DFT-r2SCAN run on Hf3S2Se2Te2 [C2/m], freestanding sheet, 1L nanosheet (remark: doubtful) finished: density of states within about 0.2 eV of the Fermi level = 0.091 states/eV per atom
DFT-PBE run on Mn3Ge [Pm-3m] finished: density of states within about 0.2 eV of the Fermi level = 1.065 states/eV per atom, mean Fermi velocity = 1.958 10⁵ m/s, spin polarisation near the Fermi level = 58.98 %, largest spin moment on one atom = 1.693 μB [experiment: Mn3Ge (D0_19, P63/mmc): ordered moment = 2.4 μB (for Mn, 77 K, composition Mn3.4Ge)]
PBE+D3 run on CaHgSb [P-62m], (10-10) face, 6.9-Å-thick slab (remark: doubtful) finished: density of states within about 0.2 eV of the Fermi level = 0.467 states/eV per atom
DFT-r2SCAN run on FeTi2S4 [C2/m], (001) face, 10.1-Å-thick slab finished: density of states within about 0.2 eV of the Fermi level = 0.464 states/eV per atom
DFT (LDA) run on B2 RuSi, (110) face, 4.2-Å-thick slab (remark: doubtful) finished: density of states within about 0.2 eV of the Fermi level = 0.813 states/eV per atom
DFT-PBEsol run on ZrTiSi2 [Pmn21], (100) face, 7.4-Å-thick slab finished: density of states within about 0.2 eV of the Fermi level = 0.594 states/eV per atom
DFT-PBE run on Ni3Fe, (111) thin film, around 10 angstroms thick, outermost nickel swapped out for platinum (remark: doubtful) finished: density of states within about 0.2 eV of the Fermi level = 0.813 states/eV per atom, spin polarisation near the Fermi level = -51.35 %
DFT-PBEsol run on NbW2 [P-3m1] finished: density of states within about 0.2 eV of the Fermi level = 0.440 states/eV per atom